bare Mo(110) slab, inhibitor layer of (dimethylamino)dimethyl(octyl)silane (bound by SiMe2(nOct)(NMe2) → SiC12H28N* + ½ H2), A = 1.54 nm² per cell
functional: rev-vdW-DF2//r²SCAN+rVV10
remark: r2SCAN+rVV10 missed its lab check on layers' densities and losses
reaction energy per added molecule (from 0 to 0.7 per nm²): -2.08 eV
reaction energy per added molecule (from 0.7 to 1.3 per nm²): -1.55 eV
reaction energy per added molecule (from 1.3 to 2 per nm²): -0.89 eV
reaction energy per added molecule (from 2 to 2.6 per nm²): -0.53 eV
reaction energy per added molecule (from 2.6 to 3.3 per nm²): 3.68 eV

bare Cu2O(111), ordered monolayer of the thiol C6H5F9S (R-SH → RS* + H*, R = 1H,1H,2H,2H-perfluorohexyl, H* on a surface anion)
functional: BEEF-vdW on rev-vdW-DF2 geometries
remark: not checked against measurements; a non-stoichiometric surface may be more stable; a small difference, which magnifies errors; at one density or more, includes a rearrangement of the surface
reaction energy per added molecule (on going from 1.61 to 2.15 per nm², negative if favourable): -1.8 eV
reaction energy per added molecule (on going from 2.15 to 3.23 per nm², negative if favourable): -1.7 eV

bare W(110) slab, inhibitor layer of 1-hexyne (bound by BuCCH → C6H9* + ½ H2), A = 1.48 nm² per cell
functional: rev-vdW-DF2//r²SCAN+rVV10
remark: r2SCAN+rVV10 missed its lab check on layers' densities and losses
reaction energy per added molecule (from 0 to 0.7 per nm²): -3.80 eV
reaction energy per added molecule (from 0.7 to 1.3 per nm²): -3.92 eV
reaction energy per added molecule (from 1.3 to 2 per nm²): -3.89 eV
reaction energy per added molecule (from 2 to 2.7 per nm²): -4.08 eV
reaction energy per added molecule (from 2.7 to 3.4 per nm²): -3.72 eV
reaction energy per added molecule (from 3.4 to 4 per nm²): -3.42 eV

unmodified tantalum (110), ordered monolayer of the phosphonic acid C18H39O3P (R-PO(OH)2 → RPO3H* + ½ H2, R = octadecyl)
functional: rev-vdW-DF2
remark: not checked against measurements; a small difference, which magnifies errors
reaction energy per added molecule (on going from 3.72 to 4.35 per nm², negative if favourable): -3.8 eV
reaction energy per added molecule (on going from 4.35 to 5.21 per nm², negative if favourable): -3.8 eV

bare TiN(100), ordered monolayer of the carboxylic acid C11H5F17O2 (R-COOH → RCOO* + ½ H2, R = 1H,1H,2H,2H-perfluorodecyl)
functional: rev-vdW-DF2
remark: not checked against measurements; a small difference, which magnifies errors
reaction energy per added molecule (on going from 2.80 to 3.20 per nm², negative if favourable): -3.1 eV
reaction energy per added molecule (on going from 3.20 to 3.74 per nm², negative if favourable): -2.4 eV

a-SiO$_2$ with an OH site density of 4.1 sites/nm², inhibitor layer of imidazole (bound by imidazole → imidazole*), A = 1.45 nm² per cell
functional: HSE06-D3(BJ)//r²SCAN+rVV10
remark: r2SCAN+rVV10 missed its lab check on layers' densities and losses; one patch of a glass that a learned potential made; the slab has a lower form; this layer may not form
reaction energy per added molecule (from 0 to 0.7 per nm²): -1.36 eV
reaction energy per added molecule (from 0.7 to 1.4 per nm²): -0.96 eV
reaction energy per added molecule (from 1.4 to 2.1 per nm²): -0.94 eV
reaction energy per added molecule (from 2.1 to 2.8 per nm²): -1.06 eV
reaction energy per added molecule (from 2.8 to 3.4 per nm²): -0.98 eV
reaction energy per added molecule (from 3.4 to 4.1 per nm²): -0.89 eV

a-TiO$_2$ with an OH site density of 4.1 sites/nm², inhibitor layer of aniline (bound by aniline + OH* → C6H6N* + H2O), A = 1.46 nm² per cell
functional: HSE06-D3(BJ)//r²SCAN+rVV10
remark: r2SCAN+rVV10 missed its lab check on layers' densities and losses; one patch of a glass that a learned potential made; the full layer is unfavourable at 200 °C and 100 Pa
reaction energy per added molecule (from 2 to 2.7 per nm²): 0.41 eV
reaction energy per added molecule (from 2.7 to 3.4 per nm²): 0.50 eV

bare Ru(0001) slab, inhibitor layer of acetone (bound by acetone → C3H5O* + ½ H2), A = 1.57 nm² per cell
functional: rev-vdW-DF2//r²SCAN+rVV10
remark: r2SCAN+rVV10 missed its lab check on layers' densities and losses
reaction energy per added molecule (from 0 to 0.6 per nm²): -1.09 eV
reaction energy per added molecule (from 0.6 to 1.3 per nm²): -1.08 eV
reaction energy per added molecule (from 1.3 to 1.9 per nm²): -0.92 eV
reaction energy per added molecule (from 1.9 to 2.5 per nm²): -0.94 eV
reaction energy per added molecule (from 2.5 to 3.8 per nm²): -0.86 eV
reaction energy per added molecule (from 3.8 to 4.4 per nm²): -0.50 eV

pristine (001) facet of monoclinic-phase WO$_3$, ordered monolayer of the amine C10H6F17N (R-NH2 → RNH2*, R = 1H,1H,2H,2H-perfluorodecyl)
functional: r²SCAN+rVV10 on rev-vdW-DF2 geometries
remark: not checked against measurements; a small difference, which magnifies errors
reaction energy per added molecule (on going from 1.84 to 3.69 per nm², negative if favourable): -2.3 eV

bare Cu(111) slab, inhibitor layer of butylsilane (bound by SiH3(nBu) → SiC4H11* + ½ H2), A = 1.48 nm² per cell
functional: RPBE//r²SCAN+rVV10
remark: r2SCAN+rVV10 missed its lab check on layers' densities and losses
reaction energy per added molecule (from 4 to 4.7 per nm²): -0.22 eV
reaction energy per added molecule (from 4.7 to 5.4 per nm²): 1.60 eV

hydroxylated α-Al2O3(0001), with 15.3 bridging OH per nm², ordered monolayer of the aminosilane C12H29NSi (O-H* + R-SiMe2(NMe2) → O-SiMe2R* + HNMe2, R = octyl)
functional: r²SCAN+rVV10 on rev-vdW-DF2 geometries
remark: not checked against measurements; a small difference, which magnifies errors
reaction energy per added molecule (on going from 2.04 to 2.56 per nm², negative if favourable): -0.9 eV
reaction energy per added molecule (on going from 2.56 to 3.41 per nm², negative if favourable): 2.4 eV

unmodified gold (111), ordered monolayer of the alkyne C10H18 (R-C≡CH → RCC* + ½ H2, R = octyl)
functional: BEEF-vdW on rev-vdW-DF2 geometries
remark: not checked against measurements; without the herringbone reconstruction; a small difference, which magnifies errors
reaction energy per added molecule (on going from 3.92 to 4.58 per nm², negative if favourable): 0.1 eV
reaction energy per added molecule (on going from 4.58 to 5.49 per nm², negative if favourable): 0.2 eV

F/NH-terminated amorphous Si$_3$N$_4$ (4.3 F nm⁻², 4.3 NH nm⁻²), inhibitor layer of butanethiol (bound by BuSH → C4H9S* + H*, opening a bond of the surface), A = 1.16 nm² per cell
functional: optB88-vdW//r²SCAN+rVV10
remark: r2SCAN+rVV10 missed its lab check on layers' densities and losses; one patch of a glass that a learned potential made; sensitive to the site; the slab has a lower form; this layer may not form
reaction energy per added molecule (from 0 to 0.9 per nm²): -1.62 eV
reaction energy per added molecule (from 0.9 to 1.7 per nm²): -1.18 eV
reaction energy per added molecule (from 1.7 to 2.6 per nm²): -0.42 eV

Si(100)-(2×1), with one H on each dimer atom, inhibitor layer of acetylacetone (enol) (bound by Hacac + H* → C5H7O2* + H2), 1.18 nm² cell
functional: ωB97M-V//r²SCAN+rVV10
remark: r2SCAN+rVV10 missed its lab check on layers' densities and losses; this layer may not form
reaction energy per added molecule (from 0 to 0.8 per nm²): -0.39 eV
reaction energy per added molecule (from 0.8 to 1.7 per nm²): -0.36 eV
reaction energy per added molecule (from 1.7 to 2.5 per nm²): -0.65 eV
reaction energy per added molecule (from 2.5 to 3.4 per nm²): -0.35 eV
reaction energy per added molecule (from 3.4 to 4.2 per nm²): 0.23 eV

bare Co(0001), ordered monolayer of the sulfonic acid C12H26O3S (R-SO3H → RSO3* + ½ H2, R = dodecyl)
functional: r²SCAN+rVV10 on rev-vdW-DF2 geometries
remark: not checked against measurements; a small difference, which magnifies errors
reaction energy per added molecule (on going from 3.17 to 3.81 per nm², negative if favourable): -2.9 eV
reaction energy per added molecule (on going from 3.81 to 4.76 per nm², negative if favourable): -2.4 eV

pristine ($\bar{1}$11) facet of monoclinic-phase ZrO$_2$, ordered monolayer of the thiol C8H18S (R-SH → RS* + H*, R = octyl, H* on a surface anion)
functional: BEEF-vdW on rev-vdW-DF2 geometries
remark: not checked against measurements; a small difference, which magnifies errors; at one density or more, protons moved, so the layer isn't quite the equation's product
reaction energy per added molecule (on going from 2.25 to 4.51 per nm², negative if favourable): -0.7 eV

pristine ($\bar{1}$11) facet of monoclinic-phase HfO$_2$, ordered monolayer of the carboxylic acid C11H5F17O2 (R-COOH → RCOO* + H*, R = 1H,1H,2H,2H-perfluorodecyl, H* on a surface anion)
functional: BEEF-vdW on rev-vdW-DF2 geometries
remark: not checked against measurements; a small difference, which magnifies errors
reaction energy per added molecule (on going from 2.29 to 3.44 per nm², negative if favourable): -2.5 eV

wurtzite CoO(0001) with 5.7 bridging OH per nm² (a model of cobalt's native oxide), inhibitor layer of butylphosphonic acid (bound by BuPO3H2 → PC4H10O3* + H*), 1.40 nm² cell
functional: rev-vdW-DF2//r²SCAN+rVV10
remark: r2SCAN+rVV10 missed its lab check on layers' densities and losses; some protons have moved; this method nearly closes the oxide's gap
reaction energy per added molecule (from 0 to 0.7 per nm²): -2.78 eV
reaction energy per added molecule (from 0.7 to 1.4 per nm²): -3.44 eV
reaction energy per added molecule (from 1.4 to 2.1 per nm²): -3.04 eV
reaction energy per added molecule (from 2.1 to 2.8 per nm²): -1.86 eV
reaction energy per added molecule (from 2.8 to 3.6 per nm²): -1.11 eV

clean C54-TiSi$_2$(001), inhibitor layer of aniline (bound by aniline → C6H6N* + H*), A = 1.57 nm² per cell
functional: rev-vdW-DF2//r²SCAN+rVV10
remark: r2SCAN+rVV10 missed its lab check on layers' densities and losses; the slab has a lower form
reaction energy per added molecule (from 0 to 0.6 per nm²): -1.62 eV
reaction energy per added molecule (from 0.6 to 1.3 per nm²): -1.61 eV
reaction energy per added molecule (from 1.3 to 1.9 per nm²): -1.54 eV
reaction energy per added molecule (from 1.9 to 2.6 per nm²): -1.13 eV
reaction energy per added molecule (from 2.6 to 3.2 per nm²): -1.23 eV
reaction energy per added molecule (from 3.2 to 3.8 per nm²): -1.23 eV

native oxide of molybdenum, modeled as amorphous MoO$_3$ with 4.1 OH per nm², inhibitor layer of butanal (bound by butanal → C4H8O*), A = 1.46 nm² per cell
functional: rev-vdW-DF2//r²SCAN+rVV10
remark: r2SCAN+rVV10 missed its lab check on layers' densities and losses; one patch of a glass that a learned potential made; some protons have moved; this layer may not form
reaction energy per added molecule (from 0 to 0.7 per nm²): -0.57 eV
reaction energy per added molecule (from 0.7 to 1.4 per nm²): -0.92 eV
reaction energy per added molecule (from 1.4 to 2 per nm²): -0.77 eV
reaction energy per added molecule (from 2 to 2.7 per nm²): -0.20 eV
reaction energy per added molecule (from 2.7 to 3.4 per nm²): -0.37 eV
reaction energy per added molecule (from 3.4 to 4.1 per nm²): -0.37 eV